First-principles data

Crystal, Space group, Theory, Mean Fermi speed [10⁵ m/s]
MoN2Ti, No. 164, GGA-PBEsol, 3.824